DFT results

We ran r2SCAN on an O vacancy near the Al2O3/In-terminated InP(001) interface (0.1 Å into the amorphous Al2O3 from interface 1, the upper cation-terminated (001) face of InP against Al2O3) (remark: one site in one model; shallow levels aren't counted; includes a wider rearrangement of the stack; a lower structure may be missing) and found that its lowest-energy charge state with the Fermi level at the InP valence band edge is 2 e and its stable defect charge state at E_F = E_C of InP is 0.00 e.